DFT results

| compound | system | theory | remark | result |
|---|---|---|---|---|
| amorphous HfO₂ surface bearing 6.7 OH groups per nm² | reaction Hf(NO3)4 → Hf(NO3)3* + NO3* at a full inhibitor layer of aniline (bound by aniline + OH* → C6H6N* + H2O; 4.2 per nm²), 1.19 nm² supercell, gas pressure 10 Pa | transition-state theory on rev-vdW-DF2//r²SCAN+rVV10 | not checked against measurements; a higher saddle may lie on the way; from a constrained structure, not a true saddle; one patch of a glass that a learned potential made; with estimated vibrations | log10[k(250 °C)/s⁻¹] for the adsorbed precursor state reacting -16.5 |
| amorphous Al₂O₃ surface bearing 7.2 OH groups per nm² | reaction [C6H5N]H* + ZnEt2 → [C6H5N]ZnEt* + C2H6 (ZnEt2 = diethylzinc) at a full inhibitor layer of aniline (bound by aniline + OH* → C6H6N* + H2O; 4.5 per nm²), less one molecule per cell,, 1.11 nm² supercell, gas pressure 10 Pa | transition-state theory on ωB97M-V//r²SCAN+rVV10 | not checked against measurements; an unconfirmed saddle; crowded by its periodic images; one patch of a glass that a learned potential made; the slab has a lower form; with estimated vibrations | log10[k(250 °C)/s⁻¹] for the adsorbed precursor state reacting -2.7 |
| clean W(110) | reaction [C6H13S]* + Hf(NMe2)4 → NMe2* + [C6H13S]Hf(NMe2)3 (Hf(NMe2)4 = tetrakis(dimethylamido)hafnium) at a full inhibitor layer of hexanethiol (bound by HexSH → C6H13S* + ½ H2; 6.1 per nm²), 1.48 nm² supercell, gas pressure 10 Pa | transition-state theory on rev-vdW-DF2//r²SCAN+rVV10 | not checked against measurements; from a constrained structure, not a true saddle; with estimated vibrations | log10[k(250 °C)/s⁻¹] for the adsorbed precursor state reacting -106.7 |
| amorphous Si3N4 with 4.3 NH2 and 4.3 NH per nm² | reaction NH2* + APTES → C9H22NO3Si* + NH3 (APTES = (3-aminopropyl)triethoxysilane), 1.16 nm² cell, gas at 10 Pa | transition-state theory on HSE06-D3(BJ)//r²SCAN+rVV10 | r2SCAN+rVV10 missed its lab check on sticking probabilities; a higher saddle may lie on the way; crowded by its periodic images; its edge-sharing tetrahedra may be unusually reactive; one patch of a glass that a learned potential made; the slab has a lower form | log10[k(250 °C)/s⁻¹] for the adsorbed precursor state reacting -3.3 |
| clean Cu(111) | reaction Ru(PhEt)(Et-chd) → Ru(PhEt)* + Et-chd* (Ru(PhEt)(Et-chd) = (1-ethyl-1,4-cyclohexadiene)(ethylbenzene)ruthenium) at a full inhibitor layer of acetylacetone (enol) (bound by Hacac → C5H7O2* + ½ H2; 2.7 per nm²), 1.48 nm² supercell, gas pressure 10 Pa | transition-state theory on rev-vdW-DF2//r²SCAN+rVV10 | not checked against measurements; a spectator ligand has slipped on or left its metal; an unconfirmed saddle; the inhibitors move aside, over an unknown barrier; with estimated vibrations | log10[k(250 °C)/s⁻¹] for the adsorbed precursor state reacting -10.3 |
| amorphous Si₂N₂O surface terminated with 1.7 NH₂, 3.4 OH and 3.4 NH groups per nm² | reaction N-H* + Ru(EtCp)2 → N-Ru(EtCp)* + EtCpH (Ru(EtCp)2 = bis(ethylcyclopentadienyl)ruthenium) at a full inhibitor layer of (dimethylamino)trimethylsilane (bound by SiMe3(NMe2) + H* → SiC3H9* + C2H7N; 2.5 per nm²), less one molecule per cell,, 1.18 nm² supercell, gas pressure 10 Pa | transition-state theory on rev-vdW-DF2//r²SCAN+rVV10 | not checked against measurements; its edge-sharing tetrahedra may be unusually reactive; one patch of a glass that a learned potential made; the slab has a lower form; with estimated vibrations | log10[k(250 °C)/s⁻¹] for the adsorbed precursor state reacting -12.7 |
| amorphous SiO2 with 4.1 OH per nm² | reaction Ir(MeCp)(chd) → Ir(MeCp)* + chd (Ir(MeCp)(chd) = (1,3-cyclohexadiene)(methylcyclopentadienyl)iridium), 1.45 nm² cell, gas at 10 Pa | transition-state theory on rev-vdW-DF2//r²SCAN+rVV10 | this method missed its lab check on sticking probabilities; one patch of a glass that a learned potential made; the products lie above the transition state; the slab has a lower form; with estimated vibrations | log10[k(250 °C)/s⁻¹] for the adsorbed precursor state reacting -7.0 |
| clean Ru(0001) | reaction Hf(NMe2)4 → Hf(NMe2)3* + NMe2* (Hf(NMe2)4 = tetrakis(dimethylamido)hafnium) at a full inhibitor layer of p-toluidine (bound by toluidine → C7H8N* + ½ H2; 1.9 per nm²), 1.57 nm² supercell, gas pressure 10 Pa | transition-state theory on rev-vdW-DF2//r²SCAN+rVV10 | not checked against measurements; from a constrained structure, not a true saddle; the inhibitors move aside, over an unknown barrier; with estimated vibrations | log10[k(250 °C)/s⁻¹] for the adsorbed precursor state reacting -8.4 |
| amorphous MoO₃ surface bearing 4.1 OH groups per square nanometer, a model of the native oxide on Mo metal | reaction O-H* + Ru(PhEt)(Et-chd) → O-Ru(PhEt)(Et-chd·H)* (Ru(PhEt)(Et-chd) = (1-ethyl-1,4-cyclohexadiene)(ethylbenzene)ruthenium), 1.46 nm² supercell, gas pressure 10 Pa | transition-state theory on rev-vdW-DF2//r²SCAN+rVV10 | this method missed its lab check on sticking probabilities; a lower path may exist; an upper limit; from a constrained structure, not a true saddle; one patch of a glass that a learned potential made; with estimated vibrations | log10[k(250 °C)/s⁻¹] for the adsorbed precursor state reacting -4.1 |
| O-terminated TiN(111) with 1 ML O on the sites of the next N layer and H on 1/3 of the O atoms | reaction C5H13O2Si* + H2 → C5H14O2Si + H* at a full inhibitor layer of trimethoxy(propyl)silane (bound by Si(nPr)(OMe)3 + H* → SiC5H13O2* + CH4O; 1.8 per nm²), 1.62 nm² supercell, gas pressure 10 Pa | transition-state theory on rev-vdW-DF2//r²SCAN+rVV10 | r2SCAN+rVV10 missed its lab check on layers' densities and losses; a lower path may exist; with estimated vibrations | log10[k(250 °C)/s⁻¹] for the adsorbed precursor state reacting -16.6 |
| bare Rh(111) | reaction MoO2Cl2 → MoOCl2* + O* at a full inhibitor layer of aniline (bound by aniline → C6H6N* + ½ H2; 3.0 per nm²), 0.99 nm² cell, gas at 10 Pa | transition-state theory on optB88-vdW//r²SCAN+rVV10 | not checked against measurements; an unconfirmed saddle; its electronic state is in doubt; r2SCAN+rVV10's magnetism here may be an artefact; with estimated vibrations | log10[k(400 °C)/s⁻¹] for the adsorbed precursor state reacting 2.7 |
| bare cubic TaN(100), distorted | reaction [C5H4N]* + MoO2Cl2 → Cl* + [C5H4N]MoO2Cl* at a full inhibitor layer of pyridine (bound by pyridine → C5H4N* + ½ H2; 5.2 per nm²), 1.54 nm² cell, gas at 10 Pa | transition-state theory on optB88-vdW//r²SCAN+rVV10 | not checked against measurements; a higher saddle may lie on the way; from a constrained structure, not a true saddle; its electronic state is in doubt; the adsorbed precursor is ionized, so this holds only at about one per cell; the ideal slab's distortion is peculiar to this cell; the reference layer relaxed to a lower form; the top is only an upper limit; the top may be a constrained point on the way into the layer; with estimated vibrations | log10[k(400 °C)/s⁻¹] for the adsorbed precursor state reacting -16.4 |
| bare NiSi(010), in the setting Pnma, whose b is the shortest axis | reaction [C4H9S]* + Ru(EtCp)2 → EtCp* + [C4H9S]Ru(EtCp) (Ru(EtCp)2 = bis(ethylcyclopentadienyl)ruthenium) at a full inhibitor layer of butanethiol (bound by BuSH → C4H9S* + H*; 4.4 per nm²), 1.13 nm² cell, gas at 10 Pa | transition-state theory on optB88-vdW//r²SCAN+rVV10 | not checked against measurements; from a constrained structure, not a true saddle; the slab has a lower form; with estimated vibrations | log10[k(250 °C)/s⁻¹] for the adsorbed precursor state reacting -37.8 |
| amorphous Ta₂O₅ with 4.7 OH/nm², functionalized by O-H* + MoOF₄ → O-MoOF₃* + HF | reaction MoOF3* + H2 → MoHF3(OH)*, 1.27 nm² supercell, gas pressure 10 Pa | transition-state theory on HSE06-D3(BJ)//r²SCAN+rVV10 | not checked against measurements; one patch of a glass that a learned potential made; the precursor's own reaction is doubtful; the slab has a lower form; with estimated vibrations | log10[k(250 °C)/s⁻¹] for the adsorbed precursor state reacting -12.5 |
| clean Mo(110) | reaction MoCp2H2 → C10H11Mo* + H* (by C-H scission; MoCp2H2 = bis(cyclopentadienyl)dihydridomolybdenum) at a full inhibitor layer of bis(dimethylamino)dimethylsilane (bound by SiMe2(NMe2)2 → SiC6H17N2* + ½ H2; 2.0 per nm²), 1.54 nm² supercell, gas pressure 10 Pa | transition-state theory on r²SCAN+rVV10 | not checked against measurements; from a constrained structure, not a true saddle; the inhibitors move aside, over an unknown barrier; the top may be a constrained point on the way into the layer; with estimated vibrations | log10[k(250 °C)/s⁻¹] for the adsorbed precursor state reacting -0.2 |
| bare NiAl(110) slab | reaction MoO2Cl2 → MoO2Cl* + Cl* at a full inhibitor layer of aniline (bound by aniline → C6H6N* + ½ H2; 4.3 per nm²), 0.92 nm² supercell, gas pressure 10 Pa | transition-state theory on rev-vdW-DF2//r²SCAN+rVV10 | not checked against measurements; from a constrained structure, not a true saddle; the inhibitors move aside, over an unknown barrier; the top may be a constrained point on the way into the layer; with estimated vibrations | log10[k(400 °C)/s⁻¹] for the adsorbed precursor state reacting -0.7 |